Simulation summary

compound	case	functional	remark	core-level Al 2p3/2 binding energy (from the vacuum level of the adsorbate-free surface, calibrated to one measured line) [eV]
amorphous Al2O3 surface with OH at an areal density of 7.2 nm⁻²	surface Al atom (bonded to 5 O, and to F of the adsorbate; 2.0 Å below the adsorbate-free surface's top heavy atom) beside intact adsorbed TaF5, adsorbate coverage of 0.90 per nm²	HSE06 ΔSCF on r2SCAN+rVV10 geometries	its lab check passed, but had no case like this; one small patch, and a learned potential made the glass; the surface is metastable, as it has a lower form; its calibration, in a metal, may not carry over; a bond of the surface opens	79.68